Computed values

1. amorphous phase of InGaZnO4 (270 K/ps quench), Ga atom (bonded to 5 O; 3.49 Å from the defect) at interstitial H (charge -1; as H on metal; nearest metals Ga at 1.6 Å, Zn at 3.0 Å, In at 3.0 Å, Zn at 3.1 Å and Ga at 3.2 Å): r²SCAN (remark: such values missed their lab check; a learned potential made the glass; usually not the lowest form at this charge; includes a lasting rearrangement of the glass) ⁷¹Ga NMR quadrupolar coupling parameter C_Q -10.2 MHz, EFG asymmetry parameter η 0.03